Within PBEsol, O6PbSr2Zr in Fm-3m is found to have a cell volume per atom of 14.5 A^3/atom.
Within LAK, Ag3CdNiSe4 in P-43m (moments aligned ferromagnetically) is found to have a cell volume per atom of 26.4 A^3/atom.
Within PBEsol, OSSn in P213 is found to have a cell volume per atom of 15.6 A^3/atom.
Au4Pd in C2/m ((010)-plane biaxial strain: +1.5%) was studied in PBEsol, where its cell volume per atom equals 16.6 A^3/atom.